Simulation summary

DFT (r2SCAN) run on PtVO4 in #109 (remark: not the ground state) finished: net magnetic moment = 0.0 μB per atom